First-principles data

Formula & System & Theory & Remark & Result \\
\hline
polar Pca2₁ ZrO₂ with cation-site Y and anion-site F fractions of 3.12% and 1.56% respectively & 0 GPa, Zr₃₁YO₆₃F quasirandom supercell, single configuration, single domain, 1-axis on the long axis, 3-axis on the polarization vector as defined from cubic fluorite & GGA-PBEsol & not checked against measurements & piezoelectric constant e33 -1.50 C/m²; piezoelectric constant e31 -1.52 C/m²; piezoelectric constant e32 -1.75 C/m²; piezoelectric constant e15 -0.26 C/m²; piezoelectric constant e24 0.76 C/m² \\
polar orthorhombic (space group No. 29) HfO₂ with Si on 6.25% of cation sites, the dopants arranged to fill adjacent cation planes normal to c in turn & zero stress, Hf₃₀Si₂O₆₄ supercell, single domain, axis 1 ∥ long axis, axis 3 ∥ P (fluorite reference) & GGA-PBEsol & not checked against measurements & piezoelectric constant e33 -1.29 C/m²; piezoelectric constant e31 -1.98 C/m²; piezoelectric constant e32 -1.28 C/m²; piezoelectric constant e15 -0.34 C/m²; piezoelectric constant e24 0.59 C/m² \\
(Li, Ga)-codoped w-ZnO with Li on 4.17% and Ga on 4.17% of cation sites & σ = 0, monodomain, single SQS configuration, Zn₄₄Li₂Ga₂O₄₈ & LDA & not checked against measurements & piezoelectric constant e33 1.30 C/m²; piezoelectric constant e31 -0.68 C/m²; piezoelectric constant e15 -0.52 C/m²; piezoelectric constant e31,f of a clamped film -1.34 C/m² \\
Lu-doped wurtzite Al₀.₇₅Sc₀.₂₅N with Lu on 8.33% of cation sites & σ = 0, monodomain, single SQS configuration, Al₃₂Sc₁₂Lu₄N₄₈ & GGA-PBEsol & not checked against measurements & piezoelectric constant e33 2.55 C/m²; piezoelectric constant e31 -0.76 C/m²; piezoelectric constant e15 -0.27 C/m²; piezoelectric constant e31,f of a clamped film -2.42 C/m² \\
wurtzite Al0.75Sc0.25N with Gd on 12.5% of the cation sites & stress-free, one quasi-random Al30Sc12Gd6N48 cell, single domain & GGA-PBEsol & not checked against measurements & piezoelectric constant e33 2.62 C/m²; piezoelectric constant e31 -0.76 C/m²; piezoelectric constant e15 -0.30 C/m²; piezoelectric constant e31,f of a clamped film -2.48 C/m² \\
polar ZrO₂ (Pca2_1, No. 29) with 12.5% overall cation-site La occupancy built up by successively filling adjacent cation layers parallel to the bc plane and 3.12% of the O positions left empty to compensate & zero stress, Zr₂₈La₄O₆₂ supercell, single domain, axis 1 ∥ long axis, axis 3 ∥ P (fluorite reference) & r²SCAN & not checked against measurements; a more distorted form of the stress-free polar phase is lower & piezoelectric constant e33 -0.97 C/m²; piezoelectric constant e31 -0.83 C/m²; piezoelectric constant e32 -2.10 C/m²; piezoelectric constant e15 -0.01 C/m²; piezoelectric constant e24 0.50 C/m² \\
(Zn, Zr)-codoped w-AlN with Zn on 8.33% and Zr on 8.33% of cation sites & (0001) film, biaxial strain ε = -1%, one Al₄₀Zn₄Zr₄N₄₈ quasirandom cell, no domain walls & GGA-PBEsol & not checked against measurements & piezoelectric constant e33 1.66 C/m²; piezoelectric constant e31 -0.76 C/m²; piezoelectric constant e15 -0.43 C/m²; piezoelectric constant e31,f of a clamped film -1.36 C/m² \\
ZrO₂ in space group Pca2₁ (No. 29) & biaxially strained (+1%) (101) film, monodomain state, direction 1 the long axis and direction 3 the polar axis, with P measured from fluorite & r2SCAN+rVV10 & not checked against measurements & piezoelectric constant e33 -1.60 C/m²; piezoelectric constant e31 -1.94 C/m²; piezoelectric constant e32 -1.83 C/m²; piezoelectric constant e15 -0.28 C/m²; piezoelectric constant e24 0.76 C/m² \\
polar orthorhombic (Pca21) Hf0.5Zr0.5O2 with Ga on 6.25% of the cation sites and compensating vacancies on 1.56% of the O sites & (001) film at 0% biaxial strain, one quasi-random Hf15Zr15Ga2O63 cell, single domain, axis 1 the long one and 3 along the polarization as counted from fluorite & LDA & not checked against measurements & piezoelectric constant e33 -1.22 C/m²; piezoelectric constant e31 -0.75 C/m²; piezoelectric constant e32 -1.40 C/m²; piezoelectric constant e15 -0.10 C/m²; piezoelectric constant e24 0.99 C/m² \\
(Li, Sc)-codoped w-ZnO with Li on 25% and Sc on 25% of cation sites & σ = 0, monodomain, single SQS configuration, Zn₂₄Li₁₂Sc₁₂O₄₈ & r2SCAN+rVV10 & not checked against measurements & piezoelectric constant e33 3.37 C/m²; piezoelectric constant e31 -0.63 C/m²; piezoelectric constant e15 -0.22 C/m²; piezoelectric constant e31,f of a clamped film -4.65 C/m² \\
polar o-HfO₂ with 3.12% of the cations replaced by Sr and 1.56% of the O sites left vacant as compensation & single-domain (001) epitaxial film at -2% in-plane biaxial strain, single Hf₃₁SrO₆₃ SQS, 1 ∥ long axis, 3 ∥ polarization defined relative to the fluorite phase & GGA-PBEsol & not checked against measurements & piezoelectric constant e33 -0.80 C/m²; piezoelectric constant e31 -0.79 C/m²; piezoelectric constant e32 -1.52 C/m²; piezoelectric constant e15 -0.03 C/m²; piezoelectric constant e24 0.72 C/m² \\
polar o-Hf₀.₅Zr₀.₅O₂ with 3.12% of the cations replaced by Zn and 1.56% of the O sites left vacant as compensation & 0 GPa, Zr₁₆Hf₁₅ZnO₆₃ quasirandom supercell, single configuration, single domain, 1-axis on the long axis, 3-axis on the polarization vector as defined from cubic fluorite & HSE06 & not checked against measurements & piezoelectric constant e33 -1.19 C/m²; piezoelectric constant e31 -1.83 C/m²; piezoelectric constant e32 -1.57 C/m²; piezoelectric constant e15 -0.28 C/m²; piezoelectric constant e24 0.56 C/m² \\